AgGa₃La₂ (Fmmm, No. 69) by DFT-r2SCAN => La 5d orbital occupancy per atom 2.0, occupied La 5d band center relative to the Fermi level -1.92 eV, La 4f orbital occupancy per atom 0.1, occupied La 4f band center relative to the Fermi level -1.39 eV, Ag 4d orbital occupancy per atom 9.7, occupied Ag 4d band center relative to the Fermi level -5.20 eV
V6GeSi (Pm-3) by DFT-r2SCAN => Si 3p orbital occupancy per atom 3.2, occupied Si 3p band center relative to the Fermi level -3.53 eV
AgCaLaPt (Amm2, No. 38) by DFT-r2SCAN => Ag 4d orbital occupancy per atom 9.8, occupied Ag 4d band center relative to the Fermi level -5.36 eV
Cl₆In₂TlV (P2₁/c, No. 14) by r2SCAN+U+rVV10 => Tl 6s orbital occupancy per atom 1.9, Tl 6s-band center vs. VBM (occupied states) -4.22 eV, Tl 6p orbital occupancy per atom 0.8, In 5s orbital occupancy per atom 1.8, In 5s-band center vs. VBM (occupied states) -2.23 eV, In 5p orbital occupancy per atom 0.9
Co₂GeMg₂ (P4/mbm, No. 127) by DFT-r2SCAN => Co 3d orbital occupancy per atom 8.0, occupied Co 3d band center relative to the Fermi level -2.44 eV, Ge 4s orbital occupancy per atom 1.6, occupied Ge 4s band center relative to the Fermi level -9.72 eV, Ge 4p orbital occupancy per atom 3.6, occupied Ge 4p band center relative to the Fermi level -4.09 eV
LiCdRuF6 (P-31c) by DFT-r2SCAN => Cd 4d orbital occupancy per atom 10, Cd 4d-band center vs. VBM (occupied states) -7.92 eV, Ru 4d orbital occupancy per atom 6.0, Ru 4d-band center vs. VBM (occupied states) -2.34 eV, F 2p orbital occupancy per atom 5.7, F 2p-band center vs. VBM (occupied states) -5.38 eV
NSc₂SnY (P4/mmm, No. 123) by DFT-r2SCAN => Y 4d orbital occupancy per atom 2.1, occupied Y 4d band center relative to the Fermi level -2.93 eV, Sc 3d orbital occupancy per atom 1.8, occupied Sc 3d band center relative to the Fermi level -2.35 eV, Sn 5s orbital occupancy per atom 1.3, occupied Sn 5s band center relative to the Fermi level -8.37 eV
Na3Er2BiS6 (C2/m) by DFT-r2SCAN => Er 5d orbital occupancy per atom 1.8, Bi 6s orbital occupancy per atom 2.0, Bi 6s-band center vs. VBM (occupied states) -9.35 eV, Bi 6p orbital occupancy per atom 2.1, S 3p orbital occupancy per atom 4.9, S 3p-band center vs. VBM (occupied states) -1.74 eV
Ba₂CsH₁₁Mn₂ (I4/mmm, No. 139) by DFT-r2SCAN => Cs 5p orbital occupancy per atom 6.0, occupied Cs 5p band center relative to the Fermi level -9.77 eV, Ba 5p orbital occupancy per atom 6.0, occupied Ba 5p band center relative to the Fermi level -13.83 eV, Mn 3d orbital occupancy per atom 5.3, occupied Mn 3d band center relative to the Fermi level -4.37 eV
C₁₀H₁₄ClMnN₅O₅ (P1̄, No. 2) by r2SCAN+rVV10 => Mn 3d orbital occupancy per atom 5.2, Mn 3d-band center vs. VBM (occupied states) -1.71 eV, C 2p orbital occupancy per atom 2.6, C 2p-band center vs. VBM (occupied states) -6.05 eV, O 2p orbital occupancy per atom 4.8, O 2p-band center vs. VBM (occupied states) -5.00 eV
AgCu₃Ni₄O₁₂ (Im3̄, No. 204) by r2SCAN+U => O 2p orbital occupancy per atom 4.9, occupied O 2p band center relative to the Fermi level -3.51 eV
IrS₈Ti₄ (C2/m, No. 12) by DFT-r2SCAN => Ti 3d orbital occupancy per atom 2.8, occupied Ti 3d band center relative to the Fermi level -3.35 eV, Ir 5d orbital occupancy per atom 7.6, occupied Ir 5d band center relative to the Fermi level -3.75 eV, S 3p orbital occupancy per atom 4.5, occupied S 3p band center relative to the Fermi level -4.14 eV